DFT-PBEsol predicts that Y3HfO (Pm-3m) has a K<sub>0</sub> of 83 GPa.

DFT-r2SCAN gives Ga<sub>2</sub>Te<sub>5</sub> (I4/m) a K<sub>0</sub> of 19 GPa.

HISS gives HfAg<sub>2</sub> (P4/nmm) a K<sub>0</sub> of 100 GPa.

PET-OMAD-S (machine-learned potential) predicts that Sr2Ir2GaGe (P4mm) has a K<sub>0</sub> of 49 GPa.

DFT-PBEsol predicts that Ba<sub>2</sub>AuAs (R3m) has a K<sub>0</sub> of 28 GPa.

DFT-PBEsol gives Ti<sub>4</sub>AsInN<sub>2</sub> (P-6m2) a K<sub>0</sub> of 164 GPa.

PET-OMAD-S (machine-learned potential) predicts that ordered Sc<sub>0.8</sub>Ga<sub>0.2</sub>N (Immm) has a K<sub>0</sub> of 196 GPa.

DFT-PBEsol predicts that LaCuSb (P6<sub>3</sub>/mmc) has a K<sub>0</sub> of 82 GPa.

SevenNet-l3i5 (machine-learned potential) gives Ba<sub>2</sub>AuO<sub>4</sub> (I4/mmm) a K<sub>0</sub> of 93 GPa.

DFT-HSE06 predicts that ZnZr<sub>3</sub>Ti<sub>2</sub> (P4/mmm) has a K<sub>0</sub> of 104 GPa.

SevenNet-0 (machine-learned potential) gives Cs2SnCl3Br (I4mm) a K<sub>0</sub> of 13 GPa.

PET-OMat-S (machine-learned potential) gives LuNbSi (P4/nmm) a K<sub>0</sub> of 108 GPa.